Simulation summary

- electron-induced heterolytic cleavage Mo(O)H2 → MoH2⁺ + O⁻ with isomerization of the cation in the gas phase: ωB97M-V//ωB97X-D3(BJ) (remark: not checked against measurements) thermochemical threshold Eth(0 K) 11.87 eV
- gas-phase ion-pair formation e⁻ + GeCl2(NMe2) → GeCl(NMe2)⁺ + Cl⁻ + e⁻: PBE0-D3(BJ)//ωB97X-D3(BJ) (remark: not checked against measurements) thermochemical threshold Eth(0 K) 6.83 eV
- ionizing collision of an electron with a free IrH molecule yielding Ir + H⁺ + 2e: PBE0-D3(BJ)//ωB97X-D3(BJ) (remark: not checked against measurements; includes a large, rough spin-orbit shift) thermochemical threshold Eth(0 K) 16.60 eV
- gas-phase DEA pathway of ZrCl3(NH2) with ZrCl3⁻ as the ionic fragment and NH2 as the neutral fragment: r²SCAN-D4//ωB97X-D3(BJ) (remark: not checked against measurements; a ground state's spin is unsure) thermochemical threshold Eth(0 K) 2.84 eV
- gas-phase dissociative ionization e⁻ + SiMe3(CH2tBu) → SiMe3 + CH2tBu⁺ (rearranged) + 2 e⁻: PBE0-D3(BJ)//ωB97X-D3(BJ) (remark: not checked against measurements) thermochemical threshold Eth(0 K) 10.00 eV
- gas-phase ion-pair formation e⁻ + ReO(NMe2) → ReO⁻ + NMe2⁺ + e⁻: r²SCAN-D4//ωB97X-D3(BJ) (remark: not checked against measurements; a ground state's spin is unsure; the ion is taken intact, though it has a lower isomer) thermochemical threshold Eth(0 K) 11.11 eV
- gas-phase dissociative ionization e⁻ + SiEt(OMe)2 → Si(OMe)2 + C2H5⁺ + 2 e⁻: CCSD(T)//ωB97X-D3(BJ) (remark: not checked against measurements) thermochemical threshold Eth(0 K) 9.59 eV
- gas-phase dissociative ionization e⁻ + nOctSH → CH3CH2CH2CH2CH2CH2CH2CHSH⁺ + H + 2 e⁻, parent molecule: 1-octanethiol: r²SCAN-D4//ωB97X-D3(BJ) (remark: not checked against measurements) thermochemical threshold Eth(0 K) 10.42 eV
- gas-phase ion-pair formation e⁻ + WO(OMe) → W(OMe)⁺ + O⁻ + e⁻: r²SCAN-D4//ωB97X-D3(BJ) (remark: not checked against measurements) thermochemical threshold Eth(0 K) 13.34 eV
- BBr⁻ formation by electron attachment to gas-phase BFBr with loss of a neutral fluorine atom: ωB97M-V//ωB97X-D3(BJ) (remark: not checked against measurements) thermochemical threshold Eth(0 K) 5.28 eV
- I⁻ + CHI2⁺ ion-pair channel of gas-phase CHI3 under electron impact: CCSD(T)//ωB97X-D3(BJ) (remark: not checked against measurements) thermochemical threshold Eth(0 K) 6.66 eV
- the gas-phase dissociative ionization e⁻ + Ti(OH) → Ti⁺ + OH + 2 e⁻: r²SCAN-D4//ωB97X-D3(BJ) (remark: not checked against measurements; a ground state's spin is unsure) thermochemical threshold Eth(0 K) 11.25 eV